DFT results

With r2SCAN, we obtain for SnTi7 in I4/mmm (remark: doubtful) a formation energy of -0.1 eV per atom.
Calculations on Zn2HgCdS4 in I-42m with PBEsol yield a formation energy of -0.6 eV per atom.
With SevenNet-0 (machine-learned potential), we obtain for PtPdGeSi in Pm a formation energy of -0.6 eV per atom.
Calculations on ZnPb4SeTe4 in R3m with PBEsol yield a formation energy of -0.2 eV per atom.